Simulation summary

Zr2Ga3 (Fdd2)
functional: r2SCAN meta-GGA
formation energy from the elements: -0.69 eV atom⁻¹

strontium tantalum oxynitride (#123)
functional: r2SCAN+rVV10
formation energy from the elements: -2.67 eV atom⁻¹

PdMn (#123)
functional: OFR2
formation energy from the elements: -0.36 eV atom⁻¹

CuSi23O48 (#1)
functional: r2SCAN meta-GGA
formation energy from the elements: -2.85 eV atom⁻¹